Computed values

Crystal; Symmetry; Case; Functional; Result
quartz (SiO2); P3_221; complex of a N substitutional on O and an As substitutional on Si, charge +1, spin 1/2, about C1 symmetry, nucleus: As with 3 O at 1.68 Å and 1 N at 1.76 Å, part of the defect, 1.76 Å from the atom with the most spin; r²SCAN on HSE06 geometries; "⁷⁵As nuclear quadrupole coupling constant -49.0 MHz; spin-up minus spin-down electron count in the atom's Voronoi cell 0.001 electrons"
zinc-blende GaAs; -; C interstitial, charge +1, spin 1/2, about C2v symmetry, nucleus: As with 4 Ga at 2.43 to 2.46 Å, 5.55 Å from the atom with the most spin, mean of 4 alike; PBEsol on HSE06 geometries; "⁷⁵As nuclear quadrupole coupling constant 5.20 MHz; spin-up minus spin-down electron count in the atom's Voronoi cell 0.014 electrons"
c-Si; -; As interstitial, charge 0, spin 1/2, about Cs symmetry, nucleus: As with 3 Si at 2.27 to 2.71 Å, part of the defect and with the most spin; HSE06 hybrid DFT; "⁷⁵As nuclear quadrupole coupling constant 120 MHz; asymmetry of the EFG tensor 0.89; spin-up minus spin-down electron count in the atom's Voronoi cell 0.430 electrons; s-orbital spin population in the atom's PAW sphere 0.005 electrons; spin-up minus spin-down p occupation in the atom's PAW sphere 0.224 electrons; d contribution to the site's PAW-sphere spin magnetisation 0.002 electrons"